Calculated properties

## amorphous InZnO_x (In/Zn = 1/5), Zn atom (bonded to 4 O; to 5 O without the defect; 3.75 Å from the defect) at an O vacancy with one H 4.0 Å away (charge -1; as H on metal; the missing O was bonded to 4 Zn; the metals nearest to the vacant site are In at 1.9 Å, Zn at 2.0 Å, Zn at 2.0 Å, Zn at 2.0 Å and In at 3.2 Å)
r²SCAN results
remark: such values missed their lab check; a learned potential made the glass; it may ionize in a larger cell; metals trap two of the electrons, and in HSE06 such forms are almost never as stable as charge +1
electric quadrupole interaction constant C_Q(⁶⁷Zn): 20.2 MHz
quadrupole asymmetry parameter η: 0.41

## metal-insulator-metal stack (amorphous Al₂O₃, W(110) electrodes, O excess of 6.2 atoms/nm²), O atom (bonded to 1 Si at 1.61 Å and 2 Al at 1.83 to 1.97 Å; bonded to the added Si; 3.8 Å into the amorphous Al2O3 from the electrode's outer plane) at Si on Al's site (3.1 Å into the amorphous Al2O3 from the electrode's outer plane) in a stack
r2SCAN ΔSCF results
remark: atoms' shifts narrowly missed their lab check; one small model of the interface; the stack has a lower, rebuilt form; includes a wider rearrangement of the stack
defect-induced shift in the O 1s binding energy of the same atom: 0.96 eV

## amorphous phase of In-Ga-Zn-O with 1:3:6 cation stoichiometry, Zn atom (with a share of the trapped electrons; neighbours O at 2.03, 2.06 and 2.07 Å; nearest metal Ga at 2.56 Å; 1.42 Å from the defect) at an O vacancy (charge 0; the missing O was bonded to 1 Ga and 3 Zn; nearest metals Zn at 1.4 Å, Ga at 1.6 Å, Zn at 2.4 Å, Zn at 2.6 Å and Zn at 3.3 Å)
r²SCAN results
remark: not checked against measurements; a learned potential made the glass; includes a lasting rearrangement of the glass; with the core hole its sign may differ
Zn 1s XPS binding energy shift (initial-state approximation) referenced to the mean of all Zn sites in the defect-free film: 0.61 eV
initial-state zinc 1s core-electron binding energy minus that of the same atom without the defect: 0.55 eV

## gaseous Mo(EtCp)(CO)2, name: dicarbonyl(ethylcyclopentadienyl)molybdenum
binary-encounter-Bethe (BEB) theory on G0W0 levels//ωB97X-D3(BJ) results
remark: not checked against measurements
maximum total EI cross section: 30.7 Å²
electron energy at the peak of the ionisation cross section: 74 eV

## β-Si₃N₄(0001) covered with NH₂ (6.0 nm⁻²) and NH (6.0 nm⁻²), band of the bend of CH bonded to two C (mixed with the C-C stretch of CH bonded to two C; the 2nd highest in wavenumber of 9 such; one mode per cell) at the reacting site after the step N-H* + SiPh(OMe)3 → N-SiPh(OMe)2* + MeOH, 1.5 nm² surface cell
r2SCAN+rVV10 results
remark: the product may have lower forms
weight of the assigned motion in the band: 62 %

## the reaction Mo((CH3)3CN)2Cl2* → Mo((CH3)3CN)Cl2* + (CH3)3CN* on Mo(110) precovered with 24.0 B per nm², 1.75 nm² cell
harmonic transition-state theory on rev-vdW-DF2 results
remark: this method missed its lab check on clean surfaces' barriers; an adsorbed state may be short-lived; the barrier may be far too high, as the path may not begin at the reactant's lowest pose; the search may have missed a lower arrangement of the layer; may be too fast, as any rise to the separated fragments isn't counted
log10 k_fwd (s⁻¹) at 200 °C: -8.2
log10 k_fwd (s⁻¹) at 300 °C: -3.9
log10 k_fwd (s⁻¹) at 400 °C: -0.9

## Si(111) with a full monolayer of OH in on-top sites, O atom (in Cl2MoO2; bonded to Mo, and to 2 Si of the surface) of reacted MoO2Cl2 (split into Cl2MoO (on O) and O (on Si)), adsorbed at an areal density of 0.87/nm²
HSE06 ΔSCF on r2SCAN+rVV10 geometries results
remark: its lab check passed, but had no case like this; an idealized termination; other products may be lower
binding energy Eb of the oxygen 1s level with respect to the vacuum level of the surface without adsorbates (calibrated to one measured line): 536.12 eV

## AuAl (P2₁/m), O at a vacancy of Au near Au on Al's site, replacing one 2e Al atom whose nearest neighbor is Au at 2.61 Å, cell with β = 92°
r²SCAN results
remark: may depend on the cell's size
Ω_rel (supercell size: 240 sites): 0.8 Å³
shortest defect–Al distance: 1.78 Å
Bader charge of the O defect atom: -1.81 e

## atomic N/GaP(110), clean surface, areal density of adsorbates: 0.80 nm⁻²
RPBE-D3//r2SCAN+rVV10 results
remark: the same calculation in r2SCAN+rVV10 missed its lab check; a bond of the surface opens
ΔE_ads (negative means binding): -3.54 eV
binding energy relative to ½ N₂ (negative = more stable than ½ N₂): 1.52 eV

## hydroxyl-terminated wurtzite ZnO(0001) with bridging OH at a surface density of 5.6 nm⁻², C atom (in C2H6InO; bonded to 3 H and C) of the adsorbed product of the step O-InEt2* + H2O → O-InEt(OH)* + C2H6 (earlier: InEt3 binds at O-H and loses Et as C2H6), adsorbed at an areal density of 0.92/nm²
HSE06 ΔSCF on r2SCAN+rVV10 geometries results
remark: not checked against measurements; the slab has an unscreened polarization field; the product may have lower forms
core-level C 1s binding-energy shift (relative to C bonded to 3 H and C in gaseous InEt3): -1.47 eV

## amorphous InGaZnO4 with 6.9 OH per nm², C atom (in C12H33HfN4; bonded to 3 H and C; one of 4 alike) of reacted Hf(NEtMe)4 (turned into C12H33HfN4 (with H from the slab, on Ga and O)), coverage 0.43 per nm²
r2SCAN ΔSCF on r2SCAN+rVV10 geometries results
remark: not checked against measurements; one small patch, and a learned potential made the glass; the surface is metastable, as it has a lower form; other products may be lower
C 1s XPS chemical shift with respect to C bonded to 3 H and one C in gaseous tetrakis(ethylmethylamido)hafnium: -0.43 eV
ground-state (initial-state) contribution to the C 1s CLS relative to C bonded to 3 H and C in gas-phase Hf(NEtMe)4: 0.25 eV
ΔEFS for C 1s relative to C bonded to 3 H and C in gaseous Hf(NEtMe)4: -0.68 eV

## initially clean TiO₂-ended tetragonal SrTiO₃(001) slab in which 5.0 O nm⁻² have each been replaced by 2 Br, 1.21 nm² supercell
r2SCAN+rVV10 results
remark: a rebuilt layer, which a real surface needn't reach; from a provisional projection
initial-state average ICOHP of the back bonds to O left unbroken, for surface Ti that gains 1 added Br neighbours: -4.74 eV
average Ti-O back-bond ICOHP after surface modification (unbroken bonds, surface Ti with 1 added Br): -4.61 eV

## B₄C (boron carbide) (Cm), Mnᵢ, using elemental reference phases for the atomic chemical potentials
HSE06 results
remark: a lower state may be missing; a hybrid suits this metal reservoir poorly; not checked against measurements
formation energy (EF = Eg/2): 4.14 eV
most stable charge state with the Fermi level at midgap: 1 e
formation energy (charge +2, Fermi level at VBM): 0.96 eV
formation energy (charge +1, Fermi level at VBM): 2.24 eV
formation energy (charge 0, Fermi level at VBM): 4.21 eV
formation energy (charge -1, Fermi level at VBM): 7.10 eV

## α-cristobalite SiO₂(101) with 4.9 Q³ silanols/nm², O atom (in C3H7O2V; bonded to C and V; accepting an H bond from O) of the adsorbed product of the step O-VO(OiPr)2* + H → O-VO(OiPr)* + iPrOH (earlier: VO(OiPr)3 binds at O-H and loses OiPr as iPrOH), adsorbed at an areal density of 0.61/nm²
PBEsol ΔSCF on r2SCAN+rVV10 geometries results
remark: not checked against measurements; the product may have lower forms
core-level O 1s binding-energy shift (relative to O bonded to C and V in gaseous VO(OiPr)3): -0.31 eV

## gaseous Zn(OH)(Me-amd), name: (N,N'-dimethylacetamidinato)(hydroxo)zinc
binary-encounter-Bethe (BEB) theory on G0W0 levels//ωB97X-D3(BJ) results
remark: not checked against measurements
Maxwellian electron-impact ionization rate coefficient at Te = 2 eV: 5.9e-16 m³/s
Maxwellian electron-impact ionization rate coefficient at Te = 3 eV: 4.1e-15 m³/s
Maxwellian electron-impact ionization rate coefficient at Te = 5 eV: 2.5e-14 m³/s
Maxwellian electron-impact ionization rate coefficient at Te = 10 eV: 1.3e-13 m³/s

## reaction Ru(CH3C(O)CHC(CH2)O)(acac)(CO)2* → Ru(acac)(CO)2* + CH3C(O)CHC(CH2)O* on Al/Ru-terminated RuAl(110), acac: acetylacetonate
harmonic transition-state theory on optB88-vdW//rev-vdW-DF2 results
remark: the same calculation in rev-vdW-DF2 missed its lab check on barriers; the barrier may be far too high, as the path may not begin at the reactant's lowest pose
log10 k_fwd (s⁻¹) at 200 °C: 9.3
log10 k_fwd (s⁻¹) at 300 °C: 10.3
log10 k_fwd (s⁻¹) at 400 °C: 11.0
300 °C reverse rate constant per site at unit coverages, log10(k/s⁻¹): 4.1